Crystal & Space group & Functional & Result \\
\hline
BeAl2C2 & P-4m2 & GW (G₀W₀@r²SCAN) & calculated E$_{gap}$ 2.29 eV \\
monoclinic Ga$_{2}$SrBa$_{4}$Li$_{2}$P$_{4}$H$_{2}$S$_{2}$ (102) surface & No. 6 & DFT (r2SCAN) & surface energy 0.40 J/m2 \\